Relaxed structures from a DFT study of interstitial Co at the perfect screw dislocation in Si (Fd-3m)

They can include metastable forms and reference structures, such as a clean host or a free molecule. Learned potentials proposed many of the starting structures, and made any amorphous part.

The defect in the dipole's cell (CoSi576, charge +1, net moment 2 μB), relaxed in r2SCAN:
577
Lattice="20.3435 -18.8596 1.9249 19.8426 18.8596 -1.9245 0 0 15.3992" pbc="T T T"
Si 28.892 9.816 -0.956
Si 13.284 8.966 -0.688
Si 26.657 9.078 -0.732
Si 13.279 6.61 -0.625
Si 15.504 9.773 -0.551
Si 24.412 13.011 -0.574
Si 17.762 5.877 -0.459
Si 24.438 5.939 -0.533
Si 19.973 9.041 -0.491
Si 22.195 9.845 -0.533
Si 15.504 12.13 -0.518
Si 22.189 12.204 -0.482
Si 19.98 6.684 -0.449
Si 17.722 12.934 -0.443
Si 17.791 3.523 -0.319
Si 17.702 15.288 -0.312
Si 19.913 16.105 -0.29
Si 13.569 -0.453 0.049
Si 15.733 0.364 -0.029
Si 39.062 0.386 0.011
Si 19.851 18.457 -0.044
Si 5.596 0.442 0.081
Si 28.781 0.537 0.264
Si 24.642 -3.505 0.394
Si 13.504 -2.812 0.359
Si 5.487 2.786 0.358
Si 34.539 3.473 0.386
Si 26.862 -2.696 0.533
Si 32.324 2.644 0.498
Si 11.319 -3.701 0.644
Si 7.718 3.509 0.608
Si 11.307 -6.021 0.718
Si 7.711 5.884 0.703
Si 29.146 -6.671 0.839
Si 30.019 6.671 0.845
Si 30.022 9.032 0.921
Si 9.055 -6.684 1.044
Si 9.927 9.015 0.971
Si 9.926 6.652 1.05
Si 31.359 -5.9 1.188
Si 27.75 3.697 1.24
Si 27.764 6.019 1.177
Si 12.161 9.761 1.192
Si 25.546 9.854 1.239
Si 31.351 -3.523 1.284
Si 12.203 2.678 1.35
Si 14.409 5.846 1.347
Si 25.545 12.218 1.301
Si 6.763 -2.664 1.379
Si 16.631 6.646 1.44
Si 23.322 6.706 1.407
Si 16.625 9.003 1.391
Si 23.32 9.066 1.375
Si 18.846 9.808 1.433
Si 14.381 12.912 1.395
Si 4.545 -3.485 1.501
Si 33.584 -2.804 1.533
Si 25.535 2.819 1.476
Si 14.424 3.487 1.493
Si 21.103 5.905 1.484
Si 18.839 12.163 1.477
Si 21.056 12.969 1.466
Si 10.285 -0.549 1.602
Si 18.915 2.735 1.641
Si 21.128 3.549 1.62
Si 21.029 15.323 1.606
Si 33.472 -0.46 1.814
Si 25.495 0.403 1.831
Si 23.319 -0.382 1.924
Si 2.198 0.417 1.907
Si 12.404 0.354 1.883
Si 18.984 0.385 1.903
Si 35.698 0.359 1.913
Si 16.778 -0.432 1.954
Si 6.676 -0.339 2.028
Si 19.16 -16.122 2.18
Si 21.371 -15.305 2.202
Si 21.276 -3.541 2.208
Si 16.831 -2.785 2.186
Si 21.349 -12.95 2.332
Si 19.088 -6.7 2.338
Si 21.307 -5.895 2.349
Si 14.618 -3.589 2.29
Si 23.488 -2.726 2.254
Si 35.659 2.702 2.265
Si 4.362 3.575 2.284
Si 16.885 -12.219 2.372
Si 23.567 -12.148 2.408
Si 16.876 -9.861 2.423
Si 23.566 -9.79 2.44
Si 19.098 -9.057 2.381
Si 14.632 -5.944 2.42
Si 14.662 -13.024 2.462
Si 25.79 -6.628 2.514
Si 10.154 -2.773 2.511
Si 31.202 3.489 2.549
Si 12.415 -9.09 2.622
Si 25.786 -8.984 2.578
Si 12.417 -6.742 2.63
Si 28.042 -3.495 2.578
Si 28.027 -5.865 2.702
Si 8.813 2.868 2.655
Si 31.155 5.855 2.697
Si 28.79 0.555 2.774
Si 8.71 0.562 2.931
Si 28.896 9.832 2.901
Si 7.935 -5.866 3.036
Si 11.059 5.849 3.043
Si 32.509 -6.748 3.109
Si 28.954 2.887 3.082
Si 26.664 9.087 3.146
Si 7.946 -3.497 3.155
Si 30.243 -2.761 3.228
Si 11.061 3.483 3.183
Si 13.283 6.636 3.231
Si 26.664 6.732 3.156
Si 13.277 8.998 3.167
Si 24.451 5.938 3.326
Si 15.504 9.781 3.3
Si 22.191 9.84 3.312
Si 15.498 12.137 3.332
Si 24.409 13.001 3.265
Si 34.714 -3.592 3.449
Co 26.664 2.048 3.41
Si 17.755 5.87 3.388
Si 19.974 6.679 3.397
Si 19.97 9.035 3.356
Si 22.187 12.198 3.363
Si 17.716 12.941 3.409
Si 3.395 -2.717 3.483
Si 15.563 2.698 3.474
Si 17.778 3.514 3.526
Si 24.451 3.579 3.455
Si 17.694 15.297 3.542
Si 36.926 -2.785 3.553
Si 22.243 2.755 3.567
Si 19.905 16.108 3.565
Si 26.759 -0.403 3.691
Si 3.241 -0.377 3.822
Si 36.875 -0.432 3.784
Si 15.604 0.356 3.829
Si 22.277 0.411 3.835
Si 39.082 0.385 3.835
Si 19.832 18.458 3.831
Si 13.379 -0.459 3.93
Si 20.089 -0.407 3.858
Si 5.407 0.437 3.899
Si 32.484 0.354 3.858
Si 22.496 -16.093 4.101
Si 18.034 -15.345 4.139
Si 17.949 -3.571 4.126
Si 20.16 -2.758 4.104
Si 24.63 -3.491 4.244
Si 13.49 -2.803 4.208
Si 30.357 -0.539 4.157
Si 5.473 2.796 4.21
Si 18.008 -12.988 4.277
Si 24.688 -12.931 4.335
Si 20.229 -12.18 4.267
Si 20.221 -9.822 4.308
Si 15.755 -6.727 4.332
Si 22.437 -6.659 4.299
Si 17.973 -5.925 4.257
Si 34.525 3.488 4.252
Si 13.545 -12.241 4.434
Si 15.759 -9.084 4.364
Si 22.444 -9.018 4.351
Si 24.662 -5.855 4.396
Si 26.866 -2.712 4.383
Si 32.305 2.676 4.402
Si 26.911 -12.15 4.506
Si 13.54 -9.888 4.501
Si 26.912 -9.795 4.519
Si 11.258 -3.525 4.458
Si 7.658 3.685 4.494
Si 11.267 -5.9 4.555
Si 7.67 6.004 4.569
Si 29.149 -6.686 4.692
Si 30.021 6.653 4.691
Si 29.141 -9.045 4.765
Si 9.93 9.025 4.822
Si 30.02 9.018 4.766
Si 9.052 -6.664 4.903
Si 9.923 6.667 4.895
Si 31.4 -6.018 5.017
Si 27.799 5.896 5.028
Si 31.415 -3.697 5.092
Si 27.838 3.52 5.14
Si 12.158 9.779 5.069
Si 25.53 9.877 5.09
Si 6.773 -2.695 5.199
Si 12.213 2.649 5.227
Si 14.408 5.833 5.194
Si 16.626 9.001 5.238
Si 23.313 9.069 5.222
Si 25.531 12.23 5.156
Si 4.551 -3.502 5.338
Si 14.433 3.47 5.346
Si 21.095 5.909 5.33
Si 16.63 6.642 5.29
Si 23.313 6.711 5.253
Si 18.848 9.807 5.281
Si 18.843 12.164 5.322
Si 14.382 12.914 5.254
Si 21.063 12.972 5.312
Si 33.6 -2.812 5.379
Si 25.567 2.792 5.428
Si 8.691 0.532 5.452
Si 18.905 2.736 5.483
Si 21.117 3.555 5.463
Si 21.04 15.329 5.451
Si 33.659 -0.454 5.689
Si 6.572 -0.371 5.732
Si 18.963 0.385 5.731
Si 25.677 0.434 5.66
Si 16.774 -0.435 5.758
Si 23.449 -0.376 5.756
Si 2.196 0.415 5.806
Si 35.826 0.361 5.766
Si 12.3 0.324 5.877
Si 19.167 -16.125 6.025
Si 21.379 -15.314 6.047
Si 16.823 -2.785 6.026
Si 14.613 -3.595 6.135
Si 21.287 -3.53 6.064
Si 23.505 -2.718 6.117
Si 35.679 2.701 6.108
Si 4.359 3.574 6.14
Si 21.354 -12.958 6.18
Si 16.885 -12.212 6.226
Si 19.101 -9.051 6.233
Si 19.093 -6.694 6.192
Si 21.313 -5.887 6.202
Si 14.663 -13.015 6.325
Si 23.573 -12.156 6.258
Si 16.879 -9.855 6.276
Si 23.566 -9.799 6.29
Si 14.631 -5.949 6.261
Si 12.409 -9.09 6.445
Si 25.793 -9.019 6.422
Si 12.408 -6.732 6.432
Si 25.786 -6.656 6.36
Si 28.02 -3.518 6.425
Si 8.822 2.755 6.361
Si 31.125 3.484 6.442
Si 28.014 -5.882 6.55
Si 10.164 -2.882 6.504
Si 31.136 5.852 6.557
Si 30.361 -0.582 6.675
Si 28.893 9.818 6.745
Si 10.267 -0.577 6.781
Si 7.918 -5.86 6.895
Si 30.265 -2.889 6.939
Si 11.042 5.846 6.886
Si 32.503 -6.725 7.006
Si 7.916 -3.495 7.034
Si 11.03 3.478 7.005
Si 26.655 6.729 6.961
Si 13.284 8.967 7.01
Si 26.659 9.078 6.966
Si 28.924 2.745 7.091
Si 13.279 6.611 7.074
Si 15.504 9.773 7.148
Si 24.412 13.011 7.127
Si 17.762 5.878 7.239
Si 24.437 5.946 7.169
Si 19.98 6.685 7.25
Si 19.973 9.042 7.207
Si 22.194 9.846 7.164
Si 15.504 12.131 7.181
Si 22.189 12.204 7.216
Si 34.71 -3.593 7.305
Si 3.415 -2.719 7.325
Si 15.58 2.706 7.333
Si 24.433 3.597 7.33
Si 17.722 12.934 7.256
Si 36.92 -2.783 7.414
Si 22.229 2.765 7.403
Si 17.79 3.524 7.379
Si 17.702 15.289 7.388
Si 19.913 16.105 7.409
Si 32.398 0.323 7.565
Si 22.284 0.414 7.637
Si 13.569 -0.452 7.749
Si 3.372 -0.376 7.679
Si 20.077 -0.404 7.684
Si 26.676 -0.378 7.704
Si 36.871 -0.434 7.681
Si 15.733 0.365 7.672
Si 39.061 0.386 7.709
Si 19.851 18.457 7.655
Si 5.596 0.442 7.78
Si 22.49 -16.091 7.962
Si 18.045 -15.338 7.984
Si 17.941 -3.565 7.973
Si 20.153 -2.754 7.951
Si 28.789 0.526 8.001
Si 18.015 -12.985 8.124
Si 20.233 -12.179 8.113
Si 22.437 -6.664 8.149
Si 17.966 -5.921 8.106
Si 24.644 -3.507 8.099
Si 13.504 -2.811 8.059
Si 5.487 2.786 8.058
Si 34.529 3.472 8.089
Si 24.69 -12.93 8.195
Si 20.224 -9.824 8.156
Si 15.753 -9.082 8.215
Si 22.445 -9.021 8.198
Si 15.746 -6.725 8.183
Si 24.66 -5.865 8.243
Si 26.866 -2.702 8.244
Si 32.312 2.647 8.214
Si 13.527 -12.23 8.288
Si 13.525 -9.865 8.349
Si 11.319 -3.701 8.343
Si 7.719 3.509 8.307
Si 26.905 -12.13 8.405
Si 26.909 -9.78 8.397
Si 11.308 -6.02 8.418
Si 7.711 5.883 8.403
Si 29.148 -6.677 8.543
Si 30.017 6.673 8.548
Si 29.145 -9.04 8.62
Si 30.023 9.032 8.621
Si 9.056 -6.683 8.744
Si 9.927 9.014 8.672
Si 9.926 6.651 8.751
Si 31.361 -5.904 8.887
Si 27.752 3.688 8.947
Si 27.766 6.007 8.871
Si 12.162 9.76 8.893
Si 25.547 9.852 8.94
Si 31.357 -3.53 8.986
Si 12.203 2.678 9.049
Si 14.409 5.847 9.046
Si 25.546 12.216 9.001
Si 6.763 -2.663 9.079
Si 16.631 6.647 9.139
Si 23.319 6.715 9.108
Si 16.625 9.003 9.09
Si 23.318 9.071 9.074
Si 18.846 9.808 9.132
Si 14.382 12.911 9.095
Si 4.544 -3.485 9.201
Si 33.587 -2.804 9.233
Si 25.573 2.791 9.233
Si 14.424 3.488 9.192
Si 21.101 5.907 9.182
Si 18.838 12.163 9.176
Si 21.056 12.968 9.165
Si 10.285 -0.549 9.302
Si 18.912 2.736 9.337
Si 21.123 3.551 9.318
Si 21.029 15.322 9.306
Si 33.477 -0.46 9.512
Si 25.495 0.431 9.531
Si 23.332 -0.385 9.617
Si 2.197 0.417 9.606
Si 12.404 0.354 9.583
Si 18.986 0.386 9.604
Si 35.701 0.359 9.611
Si 16.779 -0.431 9.654
Si 6.676 -0.338 9.727
Si 19.159 -16.122 9.88
Si 21.37 -15.306 9.901
Si 21.276 -3.542 9.909
Si 16.831 -2.784 9.886
Si 21.348 -12.951 10.032
Si 19.088 -6.701 10.038
Si 21.306 -5.896 10.049
Si 14.619 -3.589 9.989
Si 23.486 -2.726 9.956
Si 35.658 2.703 9.965
Si 4.362 3.575 9.984
Si 16.883 -12.22 10.072
Si 23.567 -12.148 10.108
Si 16.876 -9.862 10.123
Si 23.566 -9.791 10.14
Si 19.097 -9.057 10.08
Si 14.632 -5.944 10.119
Si 14.66 -13.025 10.163
Si 25.791 -6.63 10.215
Si 10.154 -2.773 10.211
Si 12.416 -9.089 10.322
Si 25.786 -8.985 10.278
Si 12.417 -6.741 10.33
Si 28.043 -3.5 10.287
Si 31.158 3.483 10.257
Si 28.028 -5.868 10.404
Si 8.814 2.868 10.354
Si 31.155 5.848 10.395
Si 28.802 0.561 10.517
Si 8.71 0.562 10.631
Si 28.894 9.831 10.6
Si 7.935 -5.865 10.736
Si 11.059 5.849 10.744
Si 32.51 -6.749 10.81
Si 28.911 2.867 10.784
Si 26.664 9.077 10.844
Si 7.946 -3.496 10.854
Si 30.249 -2.774 10.929
Si 11.062 3.483 10.883
Si 13.284 6.636 10.931
Si 26.662 6.72 10.855
Si 13.278 8.998 10.868
Si 24.439 5.936 11.025
Si 15.504 9.781 11
Si 22.19 9.841 11.013
Si 15.498 12.137 11.032
Si 24.409 12.999 10.965
Si 34.716 -3.593 11.15
Si 24.448 3.582 11.147
Si 17.755 5.87 11.087
Si 19.974 6.68 11.096
Si 19.97 9.036 11.055
Si 22.187 12.198 11.064
Si 17.717 12.941 11.109
Si 3.395 -2.718 11.183
Si 15.562 2.698 11.173
Si 17.777 3.514 11.224
Si 17.694 15.297 11.243
Si 36.927 -2.786 11.253
Si 22.241 2.766 11.261
Si 19.905 16.108 11.265
Si 26.766 -0.347 11.404
Si 3.241 -0.377 11.521
Si 36.877 -0.433 11.483
Si 15.605 0.356 11.529
Si 22.287 0.417 11.529
Si 39.083 0.385 11.535
Si 19.831 18.458 11.531
Si 13.38 -0.459 11.63
Si 20.098 -0.404 11.557
Si 5.406 0.437 11.599
Si 32.5 0.355 11.558
Si 22.496 -16.093 11.8
Si 18.033 -15.345 11.839
Si 17.95 -3.57 11.825
Si 20.161 -2.755 11.803
Si 30.382 -0.551 11.836
Si 24.635 -3.49 11.942
Si 13.49 -2.803 11.908
Si 5.473 2.795 11.909
Si 18.008 -12.988 11.976
Si 24.688 -12.931 12.035
Si 20.228 -12.18 11.967
Si 20.221 -9.823 12.008
Si 22.443 -9.018 12.05
Si 15.755 -6.727 12.032
Si 22.437 -6.66 11.998
Si 17.973 -5.925 11.956
Si 34.522 3.488 11.951
Si 13.542 -12.241 12.134
Si 15.759 -9.083 12.064
Si 24.66 -5.852 12.094
Si 26.854 -2.67 12.06
Si 32.3 2.678 12.09
Si 26.911 -12.15 12.206
Si 13.54 -9.888 12.2
Si 26.911 -9.795 12.219
Si 11.258 -3.525 12.158
Si 7.658 3.685 12.194
Si 11.267 -5.9 12.254
Si 7.67 6.004 12.269
Si 29.149 -6.687 12.394
Si 30.022 6.655 12.386
Si 29.14 -9.045 12.466
Si 9.93 9.025 12.523
Si 30.021 9.018 12.464
Si 9.051 -6.665 12.602
Si 9.923 6.667 12.595
Si 31.4 -6.023 12.72
Si 27.806 5.891 12.732
Si 31.414 -3.704 12.796
Si 27.812 3.519 12.827
Si 12.159 9.778 12.77
Si 25.531 9.874 12.788
Si 6.773 -2.696 12.899
Si 12.214 2.648 12.927
Si 14.409 5.833 12.894
Si 16.627 9 12.939
Si 23.313 9.07 12.924
Si 25.532 12.228 12.855
Si 4.551 -3.503 13.038
Si 14.434 3.47 13.047
Si 21.094 5.909 13.031
Si 16.631 6.641 12.99
Si 23.311 6.713 12.951
Si 18.849 9.806 12.981
Si 18.843 12.163 13.022
Si 14.383 12.913 12.954
Si 21.063 12.972 13.013
Si 33.599 -2.815 13.079
Si 25.585 2.782 13.06
Si 8.69 0.532 13.152
Si 18.901 2.736 13.183
Si 21.11 3.555 13.157
Si 21.04 15.329 13.151
Si 25.68 0.441 13.345
Si 33.668 -0.456 13.388
Si 6.571 -0.372 13.432
Si 18.966 0.384 13.429
Si 16.777 -0.435 13.457
Si 23.458 -0.377 13.456
Si 2.196 0.415 13.506
Si 35.832 0.361 13.468
Si 12.301 0.323 13.576
Si 19.168 -16.125 13.724
Si 21.379 -15.314 13.747
Si 16.824 -2.785 13.726
Si 14.614 -3.594 13.834
Si 21.286 -3.532 13.762
Si 23.502 -2.718 13.812
Si 35.682 2.701 13.803
Si 4.359 3.574 13.84
Si 21.355 -12.958 13.88
Si 16.885 -12.212 13.925
Si 19.1 -9.051 13.933
Si 19.092 -6.695 13.891
Si 21.312 -5.888 13.9
Si 14.663 -13.015 14.023
Si 23.574 -12.155 13.957
Si 16.879 -9.855 13.975
Si 23.566 -9.798 13.989
Si 14.632 -5.949 13.96
Si 12.409 -9.088 14.144
Si 25.793 -9.016 14.121
Si 12.409 -6.731 14.131
Si 25.786 -6.653 14.057
Si 28.01 -3.503 14.104
Si 8.822 2.754 14.061
Si 31.126 3.485 14.135
Si 28.011 -5.87 14.246
Si 10.164 -2.883 14.204
Si 31.138 5.854 14.252
Si 30.368 -0.582 14.356
Si 10.266 -0.577 14.481
Si 7.918 -5.861 14.594
Si 30.257 -2.887 14.635
Si 11.042 5.846 14.586
Si 32.503 -6.726 14.708
Si 7.916 -3.496 14.733
Si 11.03 3.478 14.704
Si 26.655 6.727 14.657
Si 28.915 2.757 14.772
Si 24.421 3.582 14.948
Si 34.71 -3.593 15.006
Si 3.415 -2.719 15.025
Si 15.581 2.706 15.034
Si 36.919 -2.784 15.114
Si 22.22 2.762 15.099
Si 32.401 0.319 15.261
Si 22.283 0.411 15.331
Si 3.372 -0.376 15.379
Si 20.077 -0.406 15.384
Si 26.67 -0.372 15.385
Si 36.872 -0.434 15.384
Si 20.152 -2.756 15.649
Si 22.49 -16.091 15.661
Si 18.047 -15.338 15.682
Si 17.94 -3.566 15.672
Si 18.016 -12.984 15.823
Si 20.234 -12.179 15.812
Si 22.437 -6.663 15.848
Si 17.966 -5.922 15.806
Si 24.69 -12.93 15.894
Si 20.224 -9.823 15.855
Si 15.753 -9.082 15.915
Si 22.445 -9.02 15.898
Si 15.746 -6.725 15.883
Si 24.66 -5.864 15.942
Si 13.528 -12.229 15.987
Si 13.525 -9.865 16.048
Si 26.905 -12.129 16.104
Si 26.909 -9.778 16.096
Si 29.144 -9.036 16.318
